DFT results

| Compound | Symmetry | Method | Remark | E_f [eV per atom] | experiment |
|---|---|---|---|---|---|
| Ga3Mg2SiY6 | I4mm | HSE06 | - | -0.48 | - |
| Bi2Te3 | R3m | r²SCAN+rVV10 | doubtful: it includes the strain energy of another functional's geometry | -0.25 | Bi2Te3 (R-3m): formation enthalpy = -78.2 kJ/mol |
| Ti3N4 | Pnma | r²SCAN+SOC | doubtful: it includes the strain energy of another functional's geometry | -1.59 | - |
| Sn2Se3S | C2 | PET-OMat-S+D3(BJ) (machine-learned potential) | doubtful: it relaxed to a cell whose proportions differ from the given one's by over 8% | -0.33 | - |
| antiperovskite Mn3NPt | Pm-3m | HSE06 | not the ground state | -0.50 | - |
| N2SiZn | R-3m | PET-OMat-S+D3(BJ) (machine-learned potential) | - | -0.53 | - |
| Li2P2PbSr | P-3m1 | SevenNet-l3i5 (machine-learned potential) | - | -0.66 | - |
| GeO2 | P21/c | MACE-MPA-0 (machine-learned potential) | - | -1.79 | GeO2 (amorphous): formation enthalpy = -128.3 kcal/mol (298 K, glass) |
| ScIn2AlO6 | C2/m | MACE-MPA-0+D3(BJ) (machine-learned potential) | - | -2.56 | - |
| Al4LaNb | F-43m | PBEsol | - | -0.25 | - |
| Al2HfZn | P4/mmm | SG4 | - | -0.40 | - |
| In4N3Te | Pm-3m | LDA | doubtful: it includes the strain energy of another functional's geometry | 0.70 | - |
| TiTaCSe2 | P3m1 | BEEF-vdW | - | -0.86 | - |
| Au6Ca2LiMg3 | Cmmm | SCAN | doubtful: it includes the strain energy of another functional's geometry | -0.78 | - |
| Ba2O9SrZr3 | P3m1 | r2SCAN | doubtful: it includes the strain energy of another functional's geometry | -3.58 | - |
| Ta2VCo3 | R-3m | PET-OMat-S (machine-learned potential) | - | -0.27 | - |